Calculations on a fluorine–aluminum defect pair (Fᵢ–Al_Zr) in monoclinic ZrO₂ (P2₁/c) with r2SCAN (remark: Al_Zr–F_i can rearrange into a lower defect; F_i can rearrange into a lower defect) yield a binding energy (positive if they attract) (Al_Zr(-1) + F_i(-1) → Al_Zr–F_i(-2)) of 0.17 eV. With HSE06, we obtain for a sulfur–phosphorus defect pair (S_C–P_C) in 4H-SiC a binding energy (positive if they attract) (Fermi level at the valence band's top) of -0.92 eV, a binding energy (positive if they attract) (Fermi level at mid-gap) of -0.92 eV, a binding energy (positive if they attract) (Fermi level at the conduction band's bottom) of -0.05 eV and a binding energy (positive if they attract) (between neutral defects) of -0.05 eV.